Calculated properties

According to HSE06, Hf2Ti2GeSi in P4mm has a bulk modulus of 145 GPa. At the PBEsol level, Al$_2$B$_2$As$_3$P in Pm, monoclinic shows a bulk modulus of 96 GPa. At the PBEsol level, TaWCoRu$_5$ in Immm, orthorhombic shows a bulk modulus of 316 GPa. According to Stillinger-Weber (force field), Hg2Cd3S2Te3 in R3m has a bulk modulus of 49 GPa.